r²SCAN+D3(BJ)-ATM gives AlAu$_2$GaO$_4$ in Pmma, no. 51 a direction-averaged hole mass m$_h$ (harmonic mean) of 0.647 m_e.